{"formula": "Ag3AuHg2O8", "sg": "P-1", "xc": "HSE", "computed minimum direct band gap [eV]": 2.009}
{"formula": "Co5Si3", "sg": "Cmmm", "xc": "v2-sregTM", "average DOS within approximately ±0.2 eV of the Fermi level [states/eV per atom]": 0.395, "spin polarisation near the Fermi level [%]": 28.14, "maximum local spin moment [μ_B]": 0.648}
{"formula": "Sc2MoS", "sg": "R-3m", "xc": "MACE-MPA-0 (machine-learned potential)", "formation energy from the elements [eV per atom]": -0.64}
{"formula": "Hf4FeCu3", "sg": "Pmmm", "case": "biaxially strained by +0.8% in the (001) plane", "xc": "GGA-PBEsol", "unit cell dimension a [Å]": 3.139, "unit-cell parameter b [Å]": 4.567, "c [Å]": 8.948, "density ρ [g/cc]": 12.43, "mean distance to the closest neighbouring atom [Å]": 2.699, "minimum first-shell coordination distance d_min of Cu [Å]": 2.710}
{"formula": "SrSiVSbO8", "sg": "P3", "xc": "r²SCAN", "cell volume per atom [Å3/atom]": 13.1}
{"formula": "Xe", "sg": "Fm-3m", "xc": "evGW0@r2SCAN", "computed band-gap energy [eV]": 10.15, "measured": "Xe (solid, Fm-3m): band gap = 9.33 eV"}
{"formula": "Ca3SbBrCl2", "sg": "P4/mmm", "xc": "revTPSS", "directionally averaged hole effective mass (harmonic mean) [mₑ]": 0.373}
{"formula": "TiV5Cr2", "sg": "I4/mmm", "case": "on the lattice of TiV5W2", "xc": "r2SCAN+rVV10", "remark": "doubtful", "magnetic moment [μ_B/atom]": 0.19}
{"formula": "Ba4Hf3RuO12", "sg": "P4/mmm", "xc": "HSE", "computed band-gap energy [eV]": 0.00}
{"formula": "Nb3WC2N2", "sg": "P3m1", "xc": "HSE", "average DOS within approximately ±0.2 eV of the Fermi level [states/eV per atom]": 0.161}
{"formula": "Zr2Sn3S4Se6", "sg": "P3m1", "xc": "DFT-LDA", "remark": "doubtful: it includes the strain energy of another functional's geometry", "formation energy from the elements [eV per atom]": -0.88}
{"formula": "Sc2SbTe", "sg": "Pmmn", "xc": "r²SCAN", "Debye temperature from elastic constants [K]": 311.0}